Calculated properties

Compound; Theory; Remark; Surface stress increment [N/m]
⅓ Br + ⅓ F + ⅓ N on Ge(111); PBEsol; counted from the hydrogen-terminated face; 3.40
fluorine on the Si(111) surface strained by +2%; PBEsol; counted from the hydrogen-terminated face; -0.342
⅔ H + ⅓ Cl on the C face of 3C-SiC(111); VASP (PBE); counted from the hydrogen-terminated face; -0.0868
⅓ CH3 + ⅓ Cl + ⅓ SiH3 on Si(111) at −3% strain; our DFT code (LDA); counted from the hydrogen-terminated face; -0.238
diamond (111) terminated with 2/3 F and 1/3 H under −2% strain; our DFT code (LDA); counted from the hydrogen-terminated face; -0.946
CN-terminated Si-face 3C-SiC(111) under +2.5% strain; our DFT code (LDA); counted from the hydrogen-terminated face; -1.63
Cl/NC-modified Si(111) (θ_Cl = 2/3, θ_NC = 1/3); PBEsol; counted from the hydrogen-terminated face; -0.211
1:1:1 CN/H/SiH3-terminated 3C-SiC(111) (C face, ε = +2.2%); PBEsol; counted from the hydrogen-terminated face; -0.749
Si(111) surface with 2/3 ML CH3 and 1/3 ML Br at a strain of −3%; PBEsol; counted from the hydrogen-terminated face; -0.399
C-face 3C-SiC(111) terminated with 2/3 ML CN and 1/3 ML P under −2.3% strain; PBEsol; counted from the hydrogen-terminated face; -4.92
1:1:1 H/I/OCH3-terminated Si(111) surface (ε = −1.5%); PBEsol; counted from the hydrogen-terminated face; -0.268
Si-face 3C-SiC(111) terminated with 2/3 ML CN and 1/3 ML Br; our DFT code (LDA); counted from the hydrogen-terminated face; -3.29